DFT results

According to DFT (PBEsol), a (010) slab of ordered Ga0.5Al0.5BP2 (Cm) (d_slab = 3.5 Å) has a surface energy of 0.80 J/m2.

According to GAM, a (11-20) slab of ScAgGa (P63/mmc) (d_slab = 6.7 Å) (remark: doubtful: it includes the strain energy of another functional's geometry) has a surface energy of 1.18 J/m2.

According to r2SCAN meta-GGA, a (110) slab of SrHN (Pnma) (d_slab = 10.4 Å) has a surface energy of 0.57 J/m2.

At the PET-OMAD-S (machine-learned potential) level, a (11-20) slab of ordered W0.25Mo0.75Ru (P-6m2) (d_slab = 5.5 Å) shows a surface energy of 2.94 J/m2.

According to DFT-LDA, the (010) surface of In3Al2NP4 (Cm) (3.9 Å film) (remark: doubtful: it includes the strain energy of another functional's geometry) has a surface energy of 0.74 J/m2.

According to r²SCAN+D3(BJ)-ATM, a (010) slab of Ti2Ru (Cmcm) (d_slab = 13.2 Å) has a surface energy of 2.81 J/m2.

According to HISS, a (010) slab of Ag2Al (Cm) (d_slab = 8.7 Å) (remark: doubtful: it includes the strain energy of another functional's geometry) has a surface energy of 1.00 J/m2.

According to PET-OMat-S (machine-learned potential), a (100) slab of BaPdSn3 (I4mm) (d_slab = 7.3 Å) has a surface energy of 0.55 J/m2.

According to HSE06 hybrid DFT, the (110) surface of TiNiCuAl (F-43m) (6.2 Å film) (remark: doubtful: it includes the strain energy of another functional's geometry) has a surface energy of 2.02 J/m2.

At the DFT (PBEsol) level, a (100) slab of Rb2PtTe2 (Immm) (d_slab = 4.0 Å) shows a surface energy of 0.52 J/m2.

According to r2SCAN meta-GGA, a (11-20) slab of Ta2TiSiC4 (P3m1) (d_slab = 4.9 Å) has a surface energy of 2.03 J/m2.

According to DFT (PBEsol), the (10-10) surface of InAl2P2As (P63mc) (3.5 Å film) has a surface energy of 0.58 J/m2.